Computed values

| Formula | Symmetry | System | Method | Strain averaged over the two transverse directions [%] |
|---|---|---|---|---|
| HfPt2Se6 | P-3m1 | +0.5% uniaxial strain along [1-100] | PBE+D3(BJ) | -0.150 |
| SnSi2Ge3 | P3m1 | +0.5% uniaxial strain along [0001] | DFT-LDA | -0.091 |
| hafnium tungsten carbide HfWC<sub>2</sub> | R-3m | ε_[1-100] = +2%, uniaxial | DFT (PBE) | -0.456 |
| 15R-ZnS | - | ε_[11-20] = -3.6%, uniaxial | DFT (PBEsol) | 1.058 |